DFT results

Formula  Case  Functional  Remark  D_0 [eV]
the gas-phase dissociation MoFCl → MoCl + F  -  B2GP-PLYP-D3(BJ)//ωB97X-D3(BJ)  not checked against measurements  5.10
the gas-phase dissociation PO2H → PO2 + H  -  CCSD(T)//ωB97X-D3(BJ)  not checked against measurements  3.44
vapor-phase elimination of atomic F from RhF2Cl to give RhFCl  -  ωB97M-V//ωB97X-D3(BJ)  not checked against measurements  2.74
vapor-phase elimination of atomic F from WF5Cl to give WF4Cl  -  CCSD(T)//ωB97X-D3(BJ)  not checked against measurements; some of this molecule's thresholds have a large triples correction  4.63
dissociation of gaseous MoO into Mo and O atoms  -  PBE0-D3(BJ)//ωB97X-D3(BJ)  not checked against measurements  5.04
gas-phase dissociation EtSH → C2H5 + SH  parent molecule: ethanethiol  CCSD(T)//ωB97X-D3(BJ)  not checked against measurements  3.10
gas-phase dissociation SnMe2Br → SnMeBr + CH3  -  B2GP-PLYP-D3(BJ)//ωB97X-D3(BJ)  not checked against measurements  1.28
gas-phase dissociation Sn(SiMe3)Cl3 → Sn(SiMe3)Cl2 + Cl  -  PBE0-D3(BJ)//ωB97X-D3(BJ)  not checked against measurements  3.67